{"formula": "the reaction Rh(C2H4)2(acac)* → Rh(C2H4)2* + acac* on Rh(211) precovered with 11.2 H per nm²", "case": "1.78 nm² cell, acac: acetylacetonate", "xc": "rev-vdW-DF2", "r(Rh···O) of the scissile bond in the transition structure [Å]": 2.81, "rigid-slab imaginary frequency at the first-order saddle point, given as a positive number [cm-1]": 50, "net adsorbate charge at the transition state from Bader analysis [e]": -0.21, "ZPE(TS) − ZPE(reactant state) [eV]": -0.05}